## Sr₂Pt₆GeAs (C2/m, #12)
r2SCAN results
formation energy: -0.73 eV per atom